| formula | symmetry | system | theory | result |
|---|---|---|---|---|
| indium(III) nitride | - | +3.38% [1-100]/[11-20] shear strain | GFN1-xTB (tight binding) | energy relative to the unstrained cell 1.911 meV/atom; shear stress 1.038 GPa |
| MgZn2Cl6 | C2/m | -1.5% biaxial strain in the (001) plane | rVV10 | energy relative to the unstrained cell 1.670 meV/atom; mean in-plane stress, positive in tension -0.820 GPa |